Computed values

Fr2K5O2Cl3 [I4/mmm] by r²SCAN+rVV10 shifted to the HSE06 gap => theoretical offset of the absorption onset above the band gap 0.11 eV, direct absorption edge (α = 10 μm⁻¹) 5.33 eV, direct-transition absorption coefficient α(589 nm) 0.00 per μm, ideal solar cell efficiency η (thickness L = 0.5 μm, direct absorption) 14.6 %